DFT results

[HSE06] As2CuLa2Ni in P-6m2: θ_D from elastic constants = 316.2 K
[OFR2] Pd5Ta in C2/m: density of states N(E) averaged over approximately E_F ± 0.4 eV = 0.560 states/eV per atom
[GFN1-xTB (tight binding)] ordered AlAs0.5P0.5 in P-6m2, 3 + 3 superlattice: volume = 17.0 Å³/atom
[PBEsol+DMFT] Nb2Ir2SiGe in P-6m2: largest screened d-shell local moment in the paramagnetic phase = 0.065 μ_B, largest instantaneous d-shell magnetic moment = 1.718 μ_B, quasiparticle mass enhancement = 1.052
[PET-OMAD-S+D3(BJ) (machine-learned potential)] InBiTeSe in P3m1, 3 + 3 superlattice: Hill-averaged shear modulus G_H = 16.81 GPa, modulus of elasticity (Hill average) = 44.90 GPa, Poisson's ratio from the Hill-averaged bulk and shear moduli = 0.336, polycrystalline longitudinal elastic wave velocity v_l = 2.933 km s⁻¹, isotropic aggregate V_S = 1.459 km s⁻¹, θ_D from elastic constants = 160.8 K
[TASK] Co2Ga2Sc in I4/mmm: density of states N(E) averaged over approximately E_F ± 0.4 eV = 0.658 states/eV per atom
[MACE-MPA-0+D3(BJ) (machine-learned potential)] As2Fe3HfTi in R3m, 1 + 1 superlattice: bulk modulus K = 228 GPa
[r2SCAN+D3(BJ)] CNbSe2Ta, 2D sheet, two layers, parallel, Se over Se: lattice constant a = 3.320 Å, mean NN distance = 2.386 Å, distance between the outermost atomic planes = 15.39 Å, distance between the centres of the two layers = 9.523 Å
[PBEsol+U] CsTmO2 in R-3m: computed band-gap energy = 0.00 eV
[PBEsol] Cr6CuPt in P-4m2, 2 + 2 superlattice: formation enthalpy = 0.09 eV per atom
[OFR2] HfMn2Nb in P4/mmm: computed band-gap energy = 0.00 eV
[SCAN] BrClH2O2Sr2 in P3m1: absorption edge at α = 10 μm⁻¹ = 6.241 eV, optical reflectivity at a wavelength of 589 nm = 7.189 %, refractive index at 589 nm = 1.733, Im(ñ) at 589 nm = 0.000, refractive index at 193 nm = 2.226, Im(ñ) at 193 nm = 0.200
[PBEsol] ordered Ba0.5Sr0.5MgO4 in C2, 2 + 2 superlattice: computed band-gap energy = 2.44 eV
[r2SCAN] ordered Hf2Zr0.5Ti0.5N in Cmmm, 2 + 2 superlattice: average distance d_avg from Ti to the 2 nearest atoms = 2.376 Å
[PET-MAD-S 1.6 (machine-learned potential)] Ge2NZr6 in P-31m: volume = 20.6 Å³/atom
[PBEsol] ordered RbSr0.5Ca0.5As0.5P0.5 in Pmm2, 1 + 1 superlattice: isotropic aggregate V_S = 1.738 km s⁻¹, θ_D from elastic constants = 176.7 K
[LDA] CuHfRu2 in P4/mmm: density of states N(E) averaged over approximately E_F ± 0.4 eV = 1.072 states/eV per atom
[PBEsol] Cu2Ta5V5 in Pmmm, 1 + 1 superlattice: bulk modulus K = 193 GPa
[r2SCAN+rVV10] ordered Ba0.5Sr0.5ZnSi in P4mm (remark: doubtful: it includes the strain energy of another functional's geometry): formation enthalpy = -0.42 eV per atom
[r2SCAN] Co2ScTi4Y in P-1, 2 + 2 superlattice: average distance d_avg from Y to the 2 nearest atoms = 2.765 Å
[PBEsol] CNbZr in P3m1, 1 + 1 superlattice: density of states N(E) averaged over approximately E_F ± 0.4 eV = 0.789 states/eV per atom
[r2SCAN+rVV10] NbTi in P-6m2, 3 + 3 superlattice: density of states N(E) averaged over approximately E_F ± 0.4 eV = 1.301 states/eV per atom
[revTPSS] AlCo2GaSc in Cmmm, 1 + 1 superlattice: density of states N(E) averaged over approximately E_F ± 0.4 eV = 0.667 states/eV per atom
[GFN1-xTB (tight binding)] 3R-niobium disulfide (remark: doubtful: it relaxed to a cell whose proportions differ from the given one's by over 8%): density of states N(E) averaged over approximately E_F ± 0.4 eV = 0.992 states/eV per atom, C11 = 106.0 GPa, C12 = 40.87 GPa, C13 = 22.45 GPa, C33 = 159.5 GPa, C44 = -18.58 GPa
[PBEsol] ordered Zn0.5Cd0.5SbP in Pm, 1 + 1 superlattice: crystal density = 6.294 g cm⁻³, mean NN distance = 2.642 Å, lattice constant a = 5.756 Å, lattice parameter b = 3.702 Å, cell length c = 6.429 Å, lattice parameter β (conventional cell) = 111.5 degrees
[RPA@r2SCAN] AlInTaZr in P4mm: formation enthalpy = -0.23 eV per atom
[optPBE-vdW] FeIrTi2 in Fm-3m: net spin moment = 0.21 μ_B/atom
[PBEsol+D3(BJ)] ordered Mg0.75Zn0.25Se in P-43m: reciprocal of the direction-averaged inverse hole effective mass = 0.400 mₑ
[rMGGAC] ditungsten boride (W2B) in I4/mcm: density of states N(E) averaged over approximately E_F ± 0.4 eV = 0.486 states/eV per atom
[PBEsol] ordered Zn0.5Cd0.5S0.5Se0.25Te0.25 in P-4, 2 + 2 superlattice: average electron effective mass = 0.10 mₑ
[MN12-L] Ga2SSe2 in I41md: median of the energy distribution of optical transitions = 5.974 eV
[mBEEF] Ag2AlSr in Cmcm (remark: doubtful: it includes the strain energy of another functional's geometry): formation enthalpy = -0.31 eV per atom